Calculated properties

We ran B3LYP-D4/C-PCM on the second transition state in the aqueous cleavage of the Si-H bond of Si(SiH3)3-H (a cluster model of silicon) by HF (6 further explicit waters, etchant at 1 mol/L, associative path; at this point: Si-H breaks and H transfer) and found that its Si–H distance to the leaving group is 1.933 Å and its imaginary-mode frequency νi (magnitude) is 1120 cm-1.
We ran B3LYP-D4/C-PCM on the second transition state in the aqueous cleavage of the Si-H bond of Si(SiH3)(OH)2-H (a cluster model of silicon) by water (helped by NH3) (3 further explicit waters, etchant at 1 mol/L, associative path; at this point: Si-H breaks and H transfer) and found that its Si–H distance to the leaving group is 2.066 Å and its imaginary-mode frequency νi (magnitude) is 1225 cm-1.
When the intermediate in the aqueous cleavage of the Si-H bond of SiH2(SiH3)-H (a cluster model of silicon) by OH⁻ with N(CH3)4⁺ (3 further explicit waters, etchant at 1 mol/L, its parts already together, associative path; at this point: adduct) is calculated with B3LYP-D4/C-PCM, the Si–H distance to the leaving group is 1.585 Å, the new-bond length d(Si–O) is 1.908 Å and the angle subtended at the central atom by the added group and the leaving group is 177 deg.
When the third transition state in the aqueous cleavage of the Si-H bond of Si(SiH3)2(OH)-H (a cluster model of silicon) by OH⁻ with N(CH3)4⁺ (3 further explicit waters, etchant at 1 mol/L, its parts already together, associative path; at this point: H transfer) is calculated with B3LYP-D4/C-PCM, the Si–H distance to the leaving group is 3.380 Å and the imaginary-mode frequency νi (magnitude) is 629 cm-1.
When the fourth intermediate in the aqueous cleavage of the Si-H bond of SiH2(NH2)-H (a cluster model of hydrogen-rich nitride or polysilazane) by F⁻ (3 further explicit waters, etchant at 1 mol/L, associative path; at this point: with the bond broken and a new group on the center) is calculated with B3LYP-D4/C-PCM, the Si–H distance to the leaving group is 3.739 Å.
When the third transition state in the aqueous cleavage of the Si-H bond of Si(SiH3)2(OH)-H (a cluster model of silicon) by water (helped by H3PO4) (3 further explicit waters, etchant at 1 mol/L, associative path; at this point: Si-H breaks and H transfer) is calculated with B3LYP-D4/C-PCM, the Si–H distance to the leaving group is 1.802 Å and the imaginary-mode frequency νi (magnitude) is 665 cm-1.
We ran ωB97X-D3(BJ) on the gas-phase protolysis SiH(CH3)2(N(CH3)2) + H2 → SiH2(CH3)(N(CH3)2) + CH4 and found that its d(Si–H) of the new bond in the first product is 1.49 Å, its MBO(Si–H) for the new bond in the first product is 0.95, its Hirshfeld stockholder charge on the first product's silicon atom is 0.36 e, its length of the newly formed H–C bond in the second product is 1.10 Å and its Mayer bond order (MBO) of the newly formed H–C bond in the second product is 1.00.
When the abstraction reaction SiH(CH3)3 + Br → Si(CH3)3 + HBr in the gas phase is calculated with ωB97X-D3(BJ), the length of the reacting Si–H bond in the first reactant is 1.49 Å, the MBO of the reacting Si–H bond in reactant 1 is 0.94 and the Hirshfeld charge of Si in the first reactant is 0.36 e.
When the homogeneous gas reaction SiH3N(CH3)2 + CF3 → SiH2N(CH3)2 + CHF3 (abstraction route) is calculated with ωB97X-D3(BJ), the length of the reacting Si–H bond in the first reactant is 1.49 Å, the MBO of the reacting Si–H bond in reactant 1 is 0.95 and the Hirshfeld charge of Si in the first reactant is 0.34 e.
When the second transition state in the aqueous cleavage of the Si-H bond of Si-H on the dimer of a nine-atom cage cut from Si(100) and capped with H (a cluster model of silicon) by HF2⁻ with NH4⁺ (3 further explicit waters, etchant at 1 mol/L, its parts already together, associative path; at this point: Si-H breaks and H transfer) is calculated with B3LYP-D4/C-PCM, the Si–H distance to the leaving group is 1.827 Å and the imaginary-mode frequency νi (magnitude) is 363 cm-1.
We ran B3LYP-D4/C-PCM on the transition state in the aqueous cleavage of the Si-H bond of Si(GeH3)3-H (a cluster model of SiGe) by HF with H3O⁺ (3 further explicit waters, etchant at 1 mol/L, its parts already together, direct path with no adduct; at this point: Si-F forms, Si-H breaks and 3 H transfers) and found that its Si–H distance to the leaving group is 1.717 Å, its imaginary-mode frequency νi (magnitude) is 1031 cm-1, its forming Si–F bond distance is 1.842 Å and its angle of the bond being formed to the leaving-group bond is 179 deg.
When the intermediate in the aqueous oxidation of the Si-H bond of SiH(SiH3)2-H (a cluster model of silicon) by HO2⁻ (4 further explicit waters, etchant at 1 mol/L, multistep oxidation; at this point: adduct) is calculated with B3LYP-D4/C-PCM, the Si–H distance to the leaving group is 1.495 Å, the new-bond length d(Si–O) is 1.950 Å and the angle subtended at the central atom by the added group and the leaving group is 88 deg.
When the first transition state in the aqueous oxidation of the Si-H bond of Si(OSiH3)(SiH3)2-H (a cluster model of silicon's native oxide) by H2O2 with HCl (3 further explicit waters, etchant at 1 mol/L, its parts already together, multistep oxidation; at this point: Si-O forms and 2 H transfers) is calculated with B3LYP-D4/C-PCM, the Si–H distance to the leaving group is 1.498 Å, the imaginary-mode frequency νi (magnitude) is 181 cm-1, the forming Si–O bond distance is 1.969 Å and the angle of the bond being formed to the leaving-group bond is 79 deg.
When the third transition state in the aqueous cleavage of the Si-H bond of Si(SiH3)(OH)2-H (a cluster model of silicon) by NH2O⁻ (3 further explicit waters, etchant at 1 mol/L, associative path; at this point: H transfer) is calculated with B3LYP-D4/C-PCM, the Si–H distance to the leaving group is 3.486 Å and the imaginary-mode frequency νi (magnitude) is 948 cm-1.
We ran ωB97X-D3(BJ) on the gas-phase proton-transfer reaction SiHCl3 + HBr → SiBrCl3 + H2 and found that its length of the reacting Si–H bond in the first reactant is 1.47 Å, its MBO of the reacting Si–H bond in reactant 1 is 0.94, its Hirshfeld charge of Si in the first reactant is 0.35 e, its separation between the H and Br atoms of the second reactant's reacting bond is 1.42 Å and its MBO of the reacting H–Br bond in reactant 2 is 0.99.